DFT results

| Crystal | Case | Method | on-site force constant of Sc along the softest direction [eV/Å²] | Middle eigenvalue of the on-site force-constant matrix of Sc [eV/Å²] | on-site force constant of Sc along the stiffest direction [eV/Å²] |
|---|---|---|---|---|---|
| c-In2O3 | scandium atom occupying an indium lattice site (Sc_In), C2-symmetric In site, charge +2 | HSE06 | 14.5 | 19.5 | 23.7 |